DFT results

With DFT-HSE06, we obtain for a Si<sub>Al</sub> center in Al<sub>2</sub>GaBP<sub>4</sub> [Amm2, #38] (substituted fraction x = 1/8) (remark: doubtful: it includes the strain energy of another functional's geometry) a ΔE<sub>sub</sub> of 1.67 eV.